First-principles data

HSE06 predicts that Mo on Sn's site in rutile SnO2 (P42/mnm) (charge 0, spin 1, about C2h symmetry, nucleus: Mo with 6 O at 2.01 to 2.06 Å, part of the defect and with the most spin) (remark: transition-metal guests' couplings missed their lab check; the orbital term is left out, and may be large) has an isotropic ⁹⁵Mo hyperfine coupling a of 78.3 MHz and an anisotropic ⁹⁵Mo hyperfine constant b (A∥ = a + 2b) of -14.4 MHz.